First-principles data

orthorhombic ErOsSi in No. 62, pair: Os Si; PET-OMat scaled to r2SCAN, in a cluster expansion on structures that the potential relaxed and DFT didn't; degree of antisite disorder at T = 1000 K from an ML-potential cluster expansion rescaled to DFT 0.0 %; DFT-scaled ordering energy (ML potential cluster expansion) 245 meV per atom